Crystal & Space group & Case & Theory & Remark & Ionization potential [eV] \\
\hline
Pt₄S₃Se₃Te₂ & Cm, no. 8 & 2D sheet, 2 layers & r2SCAN+D3(BJ) & doubtful & 5.5 \\
Ge₂SnF₈ & C2/m, no. 12 & 2D sheet, 2 layers & LDA & - & 7.3 \\
ZrSnO₃ & R3̄, no. 148 & 2D sheet, 2 layers & TASK & - & 5.4 \\
Ge2Si & P21 & (100) surface, 11.7 Å film, hydrogen-capped & r²SCAN & - & 5.1 \\
LaRbSe₂(112̄0) surface & R3̄m, no. 166 & 17.6 Å film & N12 & - & 4.0 \\
SrZn2F6 & P-31m & (11-20) surface, 5.3 Å film & r²SCAN & - & 8.3 \\
MgCN₂ (magnesium cyanamide) & R3̄m, no. 166 & (101̄0) slab, 7.5 Å film & r²SCAN & - & 3.8 \\
ordered GeSe₀.₅Te₀.₅(112̄0) surface & R3m, no. 160 & 8.2 Å film & SCAN & - & 5.0 \\
MgSbSe₂I(100) surface & C2/m, no. 12 & 13.2 Å film & HSEsol & - & 6.0 \\
PbMg₂F₆(112̄0) surface & P3̄1m, no. 162 & 10.6 Å film & HSEsol & - & 8.7 \\
InAgBaP₂(110) surface & C2/m, no. 12 & 8.1 Å film & BLYP & - & 3.2 \\
PbS2 & - & (010) film, about 10 Å thick & PBEsol+SOC & - & 4.3 \\
HgCdOSe(100) surface & Pca2₁, no. 29 & 13.4 Å film & HSE06 & - & 5.9 \\
ScOBr & Pmmn & sheet, 2 layers & r2SCAN+D3(BJ)-ATM & - & 7.6 \\
Ge₅S₂Se₂Te(010) surface & Cm, no. 8 & 7.8 Å film & rev-vdW-DF2 & - & 5.0 \\
ordered Rb₀.₂Na₀.₈I(010) surface & C2/m, no. 12 & 6.9 Å film & PBEsol & - & 5.3 \\
InGa3PAs3 & P1 & (010) surface, 6.0 Å film & PBEsol & - & 5.1 \\
ZrSn2S2Se4 & C2/m & sheet, 2 layers & HSE06+D3 & - & 6.5 \\
Ga₂InAs₂Sb(100) surface & Imm2, no. 44 & 6.3 Å film & HSE06 & - & 5.2 \\
NiO₂ (nickel dioxide) & R3̄m, no. 166 & 2D sheet, 4 layers & r2SCAN+D3(BJ) & - & 8.5 \\
MgTl2SiSe4 & I-42m & (100) surface, 11.9 Å film & TASK & - & 6.1 \\
SrGe₂I₆ & C2/m, no. 12 & 2D sheet, 1 layer & vdW-DF2 & - & 6.5 \\
CdI₂ (cadmium(II) iodide) & R3̄m, no. 166 & 2D sheet, 4 layers & HSE06+D3 & - & 7.0 \\
NaAsS₂(001) surface & C2/c, no. 15 & 13.7 Å film & PBEsol & - & 5.1 \\